Computed values

Crystal & System & Theory & Remark & Pair potential V(r) at r = 0.7 Å [eV] & Pair potential V(r) at r = 0.8 Å [eV] & Pair potential V(r) at r = 0.9 Å [eV] & Pair potential V(r) at r = 1 Å [eV] & Pair potential V(r) at r = 1.1 Å [eV] & Pair potential V(r) at r = 1.2 Å [eV] \\
\hline
two-atom system of uncharged Ca and Ba in free space & lowest electronic state found, relative to the separated-atom limit & scalar-relativistic LDA & not checked against measurements & 624.6 & 400.5 & 269.4 & 184.8 & 125.7 & 86.33 \\